Computed values

* 4H-carborundum, Mo atom occupying a C lattice site (Mo_C), 4H, 1×10²⁰ cm⁻³ of neutral Mo_C(h), relaxed off-center, Mo_i–V_C-like, isotropic average: r2SCAN + T-matrix and Boltzmann transport (remark: this method missed its lab check) lattice thermal conductivity at 300 K with defect scattering from the mass difference only 173 W m-1 K-1, lattice thermal conductivity at 300 K with defect scattering from force-constant changes only 212 W m-1 K-1
* ZnInGaO4 [R3m], Ge on In's site, ordered model, charge +1, no free-carrier scattering, 1e20 defects/cm³: PBEsol (partly with r2SCAN force constants) + T-matrix and Boltzmann transport (remark: the same calculation in r2SCAN missed its lab check on dopants that give free carriers; the defect's scattering is probably a little low; the real, disordered material conducts heat much less well) in-plane (⊥ c) lattice thermal conductivity at 300 K 23.4 W m-1 K-1, lattice thermal conductivity along the c axis at 300 K 17.6 W m-1 K-1
* wurtzite gallium mononitride [P6_3mc], Sc atom occupying a Ga lattice site (Sc_Ga), defect charge q = 0, orientation-averaged: PBEsol (partly with r2SCAN force constants) + T-matrix and Boltzmann transport (remark: the same calculation in r2SCAN missed its lab check; from a small supercell, whose images affect the defect strongly) phononic thermal conductivity at 300 K with 1 × 10¹⁷ defects per cubic centimeter 224 W m-1 K-1, lattice thermal conductivity at 300 K for a defect concentration of 1 × 10¹⁸ cm⁻³ 223 W m-1 K-1, kL (300 K, defect conc. 1e19 cm⁻³) 215 W m-1 K-1, 300 K lattice thermal conductivity at a defect density of 1E20 cm-3 165 W m-1 K-1, lattice part of the thermal conductivity at 300 K with 1 × 10²¹ defects per cm³ 68.7 W m-1 K-1
* beta-trisilicon tetranitride, B atom occupying a Si lattice site (B_Si), q = -1, defect density 1×10²⁰ cm⁻³, without phonon-carrier scattering, orientational average: r2SCAN + T-matrix and Boltzmann transport (remark: this method missed its lab check on dopants that give free carriers; this method makes the pure crystal's conductivity far too high) lattice thermal conductivity at 300 K with defect scattering from the mass difference only 182 W m-1 K-1
* 2H-aluminium nitride, H atom occupying a N lattice site (H_N), charge state 0, off-center H resembling a vacancy-interstitial pair, directional average: r2SCAN + T-matrix and Boltzmann transport (remark: this method missed its lab check) phononic thermal conductivity at 300 K with 1 × 10¹⁷ defects per cubic centimeter 343 W m-1 K-1, lattice thermal conductivity at 300 K for a defect concentration of 1 × 10¹⁸ cm⁻³ 335 W m-1 K-1, kL (300 K, defect conc. 1e19 cm⁻³) 275 W m-1 K-1, 300 K lattice thermal conductivity at a defect density of 1E20 cm-3 135 W m-1 K-1, lattice part of the thermal conductivity at 300 K with 1 × 10²¹ defects per cm³ 42.6 W m-1 K-1
* corundum (aluminum(III) oxide), C atom occupying an Al lattice site (C_Al), q = 0, 1 unpaired e⁻, off-site C, n_def = 1 × 10²⁰ cm⁻³, isotropic average: r2SCAN + T-matrix and Boltzmann transport (remark: this method missed its lab check; leaves out scattering by the defect's spin or reorientation) lattice contribution to thermal conductivity at 300 K including boundary scattering with Lb = 20 nm 11.2 W m-1 K-1, lattice contribution to thermal conductivity at 300 K including boundary scattering with Lb = 100 nm 18.4 W m-1 K-1, lattice contribution to thermal conductivity at 300 K including boundary scattering with Lb = 1000 nm 27.6 W m-1 K-1
* zinc-blende GaP [F-43m], W on Ga's site, charge +1, 2 unpaired electrons, no free-carrier scattering: HSE06 (partly with r2SCAN force constants) + T-matrix and Boltzmann transport (remark: the same calculation in r2SCAN missed its lab check on dopants that give free carriers; the defect's scattering is probably a little low; leaves out scattering by the defect's spin or reorientation; from a small supercell, whose images affect the defect strongly) phononic thermal conductivity at 300 K with 1 × 10¹⁷ defects per cubic centimeter 113 W m-1 K-1, lattice thermal conductivity at 300 K for a defect concentration of 1 × 10¹⁸ cm⁻³ 106 W m-1 K-1, kL (300 K, defect conc. 1e19 cm⁻³) 77.0 W m-1 K-1, 300 K lattice thermal conductivity at a defect density of 1E20 cm-3 37.4 W m-1 K-1, lattice part of the thermal conductivity at 300 K with 1 × 10²¹ defects per cm³ 14.6 W m-1 K-1
* corundum-type gallium sesquioxide, Fe atom occupying a Ga lattice site (Fe_Ga), charge q = 0, 2S = 5, n_def = 1×10²⁰ cm⁻³, direction-averaged: r2SCAN + T-matrix and Boltzmann transport (remark: this method missed its lab check; leaves out scattering by the defect's spin or reorientation) lattice contribution to thermal conductivity at 300 K including boundary scattering with Lb = 20 nm 5.97 W m-1 K-1, lattice contribution to thermal conductivity at 300 K including boundary scattering with Lb = 100 nm 9.29 W m-1 K-1, lattice contribution to thermal conductivity at 300 K including boundary scattering with Lb = 1000 nm 13.7 W m-1 K-1
* diamond (carbon), As at an interstitial site (As_i), charge state +2, 1 unpaired electron, free-carrier scattering neglected: HSE06 (partly with r2SCAN force constants) + T-matrix and Boltzmann transport (remark: the same calculation in r2SCAN missed its lab check on dopants that give free carriers; leaves out scattering by the defect's spin or reorientation; rough, as it's largely extrapolated to long waves; from a small supercell, whose images affect the defect strongly) lattice part of the thermal conductivity at 300 K with 1 × 10²¹ defects per cm³ 128 W m-1 K-1
* diamond cubic Si [Fd-3m], Y on Si's site, charge -1, Y relaxed off the site, no free-carrier scattering, 1e20 defects/cm³: PBEsol (partly with r2SCAN force constants) + T-matrix and Boltzmann transport (remark: the same calculation in r2SCAN missed its lab check on dopants that give free carriers; from a small supercell, whose images affect the defect strongly; rough, as it relaxed to another structure than r2SCAN's; that move may be an artifact of one k-point; rough, as its distortion may be an artifact of one k-point) lattice thermal conductivity at 300 K with defect scattering from the mass difference only 77.2 W m-1 K-1, lattice thermal conductivity at 300 K with defect scattering from force-constant changes only 45.5 W m-1 K-1
* wurtzite zinc monoxide, Al atom occupying a Zn lattice site (Al_Zn), q = +1, defect density 1×10²⁰ cm⁻³, without phonon-carrier scattering, orientational average: PBEsol (partly with r2SCAN force constants) + T-matrix and Boltzmann transport (remark: the same calculation in r2SCAN missed its lab check on dopants that give free carriers; the defect's scattering is probably a little low) lattice thermal conductivity at 300 K with defect scattering from force-constant changes only 40.9 W m-1 K-1
* germanium-I, substitutional B (B_Ge), defects of charge -1, ignoring scattering from mobile carriers: HSE06 (partly with r2SCAN force constants) + T-matrix and Boltzmann transport (remark: the same calculation in r2SCAN missed its lab check on dopants that give free carriers; from a small supercell, whose images affect the defect strongly) phononic thermal conductivity at 300 K with 1 × 10¹⁷ defects per cubic centimeter 66.5 W m-1 K-1, lattice thermal conductivity at 300 K for a defect concentration of 1 × 10¹⁸ cm⁻³ 66.2 W m-1 K-1, kL (300 K, defect conc. 1e19 cm⁻³) 64.0 W m-1 K-1, 300 K lattice thermal conductivity at a defect density of 1E20 cm-3 52.3 W m-1 K-1, lattice part of the thermal conductivity at 300 K with 1 × 10²¹ defects per cm³ 28.8 W m-1 K-1
* zinc-blende ZnSe [F-43m], Sn on Zn's site, charge +2, no free-carrier scattering: HSE06 (partly with r2SCAN force constants) + T-matrix and Boltzmann transport (remark: the same calculation in r2SCAN missed its lab check on dopants that give free carriers; the defect's scattering is probably a little low; the change in the bonds probably reaches beyond the atoms calculated) phononic thermal conductivity at 300 K with 1 × 10¹⁷ defects per cubic centimeter 17.5 W m-1 K-1, lattice thermal conductivity at 300 K for a defect concentration of 1 × 10¹⁸ cm⁻³ 17.5 W m-1 K-1, kL (300 K, defect conc. 1e19 cm⁻³) 17.0 W m-1 K-1, 300 K lattice thermal conductivity at a defect density of 1E20 cm-3 13.7 W m-1 K-1, lattice part of the thermal conductivity at 300 K with 1 × 10²¹ defects per cm³ 7.11 W m-1 K-1
* cubic boron monophosphide, As atom occupying a B lattice site (As_B), defect conc. 1E20/cm³, charge 0: r2SCAN + T-matrix and Boltzmann transport (remark: this method missed its lab check; rough, as its electronic state depends on the k-points) lattice contribution to thermal conductivity at 300 K including boundary scattering with Lb = 20 nm 25.5 W m-1 K-1, lattice contribution to thermal conductivity at 300 K including boundary scattering with Lb = 100 nm 52.5 W m-1 K-1, lattice contribution to thermal conductivity at 300 K including boundary scattering with Lb = 1000 nm 79.5 W m-1 K-1
* rutile germanium(IV) oxide, Sb atom occupying a Ge lattice site (Sb_Ge), q = +1, defect density 1×10²⁰ cm⁻³, without phonon-carrier scattering, orientational average: HSE06 (partly with r2SCAN force constants) + T-matrix and Boltzmann transport (remark: the same calculation in r2SCAN missed its lab check on dopants that give free carriers) lattice thermal conductivity at 300 K with defect scattering from the mass difference only 48.0 W m-1 K-1
* B1 magnesium monoxide, Nb atom occupying a Mg lattice site (Nb_Mg), neutral charge state, spin moment 3 μB, defect density 1×10²⁰ cm⁻³: PBEsol (partly with r2SCAN force constants) + T-matrix and Boltzmann transport (remark: the same calculation in r2SCAN missed its lab check; leaves out scattering by the defect's spin or reorientation) lattice contribution to thermal conductivity at 300 K including boundary scattering with Lb = 20 nm 16.7 W m-1 K-1, lattice contribution to thermal conductivity at 300 K including boundary scattering with Lb = 100 nm 25.0 W m-1 K-1, lattice contribution to thermal conductivity at 300 K including boundary scattering with Lb = 1000 nm 32.6 W m-1 K-1